Computed values

Crystal; System; Theory; ¹⁴N isotropic hyperfine coupling constant [MHz]; ¹⁴N anisotropic hyperfine constant b (A∥ = a + 2b) [MHz]; e²Qq/h (¹⁴N) [MHz]; Local spin population from Voronoi analysis [electrons]
2H-AlN; Mn_Al, charge +2, spin 1, about C3v symmetry, nucleus: N with 4 Al at 1.87 to 1.90 Å, 3.66 Å from the atom with the most spin, mean of 6 alike; DD-PBE0 on HSE06 geometries; 0.40; 0.15; 0.08; 0.003